First-principles data

## ε-molybdic anhydride, 2D slab, 1 ML
rev-vdW-DF2 results
CBM depth below vacuum: 7.02 eV
observed: MoO3 (Pnma): electron affinity = 6.4 eV

## SnGeC2, sheet
PBE+SOC results
CBM depth below vacuum: 2.95 eV

## Sn₃Si in P4̄m2, No. 115
DFT (r2SCAN) results
ΔH_mix from the Fd3̄m end members Si and Sn: 110.9 meV/atom

## CoNiB₂ in Pmn2₁, No. 31
MACE-MPA-0 (machine-learned potential) results
atomic volume: 7.9 Å³/atom